Calculated properties

Calculations on aqueous [Y(OH)2(H2O)5]⁺ (capped octahedral, singlet) with B3LYP-D4/C-PCM with 12 explicit outer waters yield an average Y–OH bond length of 2.253 angstrom, a d_avg(Y–OH₂) of 2.421 angstrom, an average number of solute–outer water hydrogen bonds with the solute as donor of 10.5 and a mean count of accepted hydrogen bonds from outer-sphere water of 5.5.